PBEsol ΔSCF on r2SCAN+rVV10 geometries run on α-cristobalite SiO2 (101) with silanol number αOH = 4.9 nm⁻² (single silanols), N atom (in a molecule with no bond to the surface; bonded to N and C; accepting an H bond from O) of intact adsorbed benzotriazole, surface concentration Γ = 0.61 nm⁻² (remark: not checked against measurements) finished: core-level N 1s binding-energy shift (relative to N bonded to N and C in gaseous benzotriazole) = 0.29 eV
optB88-vdW//rev-vdW-DF2 run on surface-bound CH2CHCH2 on the (0001) facet of ruthenium, 1.02 nm² surface supercell finished: mean formation energy per adsorbate (1.0 per nm², against CH4(g) and H2(g)) = 1.77 eV, mean formation energy per adsorbate (2.0 per nm², against CH4(g) and H2(g)) = 1.77 eV, mean formation energy per adsorbate (2.9 per nm², against CH4(g) and H2(g)) = 1.80 eV, mean formation energy per adsorbate (3.9 per nm², against CH4(g) and H2(g)) = 1.85 eV, mean formation energy per adsorbate (4.9 per nm², against CH4(g) and H2(g)) = 2.24 eV, mean formation energy per adsorbate (5.9 per nm², against CH4(g) and H2(g)) = 2.61 eV
B2GP-PLYP-D3(BJ)//ωB97X-D3(BJ) run on gas-phase dissociative electron attachment e⁻ + c-C4H8 → C4H7 (SMILES [CH]1CCC1) + H⁻, parent molecule: cyclobutane (remark: not checked against measurements) finished: thermochemical threshold energy at 0 K = 3.62 eV
r²SCAN run on In,Ta-codoped polar orthorhombic Hf0.5Zr0.5O2 (Pca2₁) with 6.25% In and 6.25% Ta on the cation sites, zero stress, one Hf14Zr14In2Ta2O64 special quasirandom structure (SQS) (remark: not checked against measurements) finished: mean optical permittivity = 4.90
r²SCAN run on Ir in #225, substrate-free layer, 0.27 nm thick, parallel to the (110) plane, 2-layer slab (remark: not checked against measurements) finished: excess energy over the bulk crystal (0 K) = 1.375 eV/atom, excess energy per nominal surface area (0 K) = 2.10 J/m²
RPBE//r2SCAN+rVV10 run on (100) surface of β-ZrF4, reaction Zr(dmae)* + 3 F* → Zr vacancy + ZrF3(dmae)(g) (dmae = 2-dimethylaminoethoxide) at a top Zr atom (originally bonded to 6 F), surface unit cell of 1.54 nm² (remark: not checked against measurements) finished: desorption energy of the etch product = 0.79 eV
r²SCAN run on diamond-cubic Ge, interstitial S diffusion, path: the lowest for long-range travel, charge 0 finished: migration barrier = 1.32 eV
HSE06 ΔSCF run on monoclinic HfO2(001) slab supported on non-crystalline SiO2, Si atom (bonded to 3 O at 1.68 to 1.70 Å and 1 Hf at 2.75 Å; 1.8 Å from the defect's centre; 0.7 Å into the amorphous SiO2 from the interface) at an O vacancy (charge -1; spin moment 1 μB; 0.5 Å into the monoclinic HfO2 from the interface) in a stack (remark: atoms' shifts narrowly missed their lab check; one small model of the interface; the mean of any spin-split line; the frozen core made Si's shifts 12% too large in test molecules) finished: core-level Si 2p binding-energy shift (relative to the mean line inside the amorphous SiO2 without the defect) = -2.61 eV